Computed values

HgIIn (space group F-43m) by vdW-DF2 => hole effective mass (harmonic mean over directions) 1.522 m_e
NSYZn (space group R-3m) by r2SCAN+D3(BJ) => hole effective mass (harmonic mean over directions) 0.428 m_e
ordered Ba0.75Sr0.25BrI (space group I4mm) by r2SCAN => hole effective mass (harmonic mean over directions) 1.052 m_e, frequency of the highest optical mode at Γ in the computed cell 143.0 cm^-1, alloy formation enthalpy from the P4/nmm parent compounds BaBrI and SrBrI 3.512 meV per atom
AcAlO4Sr (space group I4mm) by PBEsol (remark: doubtful) => hole effective mass (harmonic mean over directions) 1.520 m_e
LiNa2Sb (space group P63/mmc) by mBEEF => hole effective mass (harmonic mean over directions) 0.524 m_e
CdS3Si (space group R-3) by vdW-DF-C09 => hole effective mass (harmonic mean over directions) 0.648 m_e, Hill shear modulus 24.87 GPa, aggregate Young's modulus Y (VRH) 67.96 GPa, elastic stiffness constant C11 163.0 GPa, elastic stiffness constant C12 78.33 GPa
AlCaO6SrTa (space group F-43m) by MGGAC (remark: doubtful) => hole effective mass (harmonic mean over directions) 1.160 m_e
AgLiS (space group Cmme) by PBEsol => hole effective mass (harmonic mean over directions) 0.460 m_e, Hill shear modulus 12.66 GPa, aggregate Young's modulus Y (VRH) 34.58 GPa, Poisson's ratio (Hill) 0.366, longitudinal sound velocity vl (polycrystalline) 3.690 km s⁻¹
MgCd2S2Se (space group I-4m2), on the lattice of MgZn2S2Se by WC => hole effective mass (harmonic mean over directions) 0.386 m_e
ordered Mg0.25Hg0.75Se (space group P-43m) by r2SCAN (remark: doubtful: the gap is so narrow that the bands may be inverted) => hole effective mass (harmonic mean over directions) 0.095 m_e
ordered Mg0.75Hg0.25O (space group P-43m) by vdW-DF3-opt1 => hole effective mass (harmonic mean over directions) 1.221 m_e, Hill shear modulus 33.26 GPa, aggregate Young's modulus Y (VRH) 90.85 GPa, elastic stiffness constant C11 135.3 GPa, elastic stiffness constant C12 101.5 GPa
Ge2Pb5S5Se2 (space group R3m) by r2SCAN => hole effective mass (harmonic mean over directions) 0.186 m_e
ordered In0.2Ga0.4Al0.4N (space group R3m) by r2SCAN => hole effective mass (harmonic mean over directions) 0.670 m_e
Rb2TlInBr4 (space group P2/m) by mTASK (remark: doubtful) => hole effective mass (harmonic mean over directions) 3.046 m_e
B6Ga2N5P3 (space group P3m1) by r2SCAN => hole effective mass (harmonic mean over directions) 0.370 m_e
Ga3S2Se (space group P-1) by rev-vdW-DF2 => hole effective mass (harmonic mean over directions) 0.339 m_e
Bi12O20Sn (space group I23) by r2SCAN => hole effective mass (harmonic mean over directions) 0.913 m_e
ordered In0.5Ga0.5S0.25Se0.75 (space group Pm) by LDA => hole effective mass (harmonic mean over directions) 0.167 m_e
RbNaTeBr4Cl2 (space group C2) by r2SCAN (remark: doubtful) => hole effective mass (harmonic mean over directions) 4.261 m_e
ordered KBeP0.5As0.5 (space group P-6m2) by N12 => hole effective mass (harmonic mean over directions) 0.353 m_e, Hill shear modulus 35.47 GPa, aggregate Young's modulus Y (VRH) 84.52 GPa, elastic stiffness constant C11 137.2 GPa, elastic stiffness constant C12 30.05 GPa
BiCsF4 (space group P4/mmm) by r2SCAN => hole effective mass (harmonic mean over directions) 3.716 m_e
CsB2NbO6 (space group R-3m) by AM05 (remark: doubtful) => hole effective mass (harmonic mean over directions) 1.902 m_e
H3Hf3I3SeTe2 (space group Cm) by LDA => hole effective mass (harmonic mean over directions) 0.621 m_e, alloy formation enthalpy from the R3m parent compounds HfTeHI and HfSeHI 1.936 meV per atom
ordered CsMg0.5Zn0.5AgSe2 (space group C222) by PBEsol => hole effective mass (harmonic mean over directions) 0.666 m_e, Hill shear modulus 9.54 GPa, aggregate Young's modulus Y (VRH) 24.85 GPa, frequency of the highest optical mode at Γ in the computed cell 300.6 cm^-1, alloy formation enthalpy from the Cmme parent compounds CsMgAgSe2 and CsZnAgSe2 -1.886 meV per atom, Poisson's ratio (Hill) 0.302